compound; case; functional; remark; ΔE_seg for the most stable segregation site, bulk Cu substitutional reference (negative = attractive) [eV]
Te-doped Cu Σ5 (210)[001] symmetric tilt grain boundary (fcc); one solute atom per 0.86 nm²; PBEsol; the same calculation in r2SCAN missed its lab check; -1.04